{"formula": "junction formed from 60 nm of Si containing 7.5×10²⁰ P atoms/cm³ over 2×10¹⁸ B atoms/cm³ by a drive-in of 0.0018 s at 1250 °C with the interstitial density multiplied by 0.4", "xc": "r2SCAN solubility by mass action in a pair-diffusion simulation", "N_active at the surface [10¹⁹ cm⁻³]": 30.7}
{"formula": "annealed (633 °C, 395 s) Ge stack of 30 nm with Ga at 1.03×10²⁰ per cm³ atop a substrate with P at 1×10¹⁷ per cm³", "xc": "VASP (PBE)", "N_active at the surface [10¹⁹ cm⁻³]": 10.2}
{"formula": "sample of Si with an initial As concentration of 3×10²⁰ cm⁻³ in the top 35 nm and a background B concentration of 1×10¹⁸ cm⁻³, held at 1200 °C for 0.05 seconds", "xc": "r2SCAN solubility by mass action in a pair-diffusion simulation", "N_active at the surface [10¹⁹ cm⁻³]": 16.2}